Calculated properties

[r2SCAN] non-crystalline In–Ga–Zn oxide with [In]:[Ga]:[Zn] = 1:1:4, O atom (bonded to 1 In and 3 Zn; 3.81 Å from the defect) at an O vacancy holding one H (charge +1; as H on metal; the missing O was bonded to 1 In, 1 Ga and 1 Zn; nearest metals In at 1.8 Å, Zn at 2.5 Å, Ga at 2.6 Å, In at 3.2 Å and Zn at 3.4 Å) (remark: such values missed their lab check; a learned potential made the glass; the sign means little, as η is near 1): nuclear quadrupole coupling constant C_Q of ¹⁷O = -2.49 MHz, quadrupolar asymmetry parameter ηQ = 0.92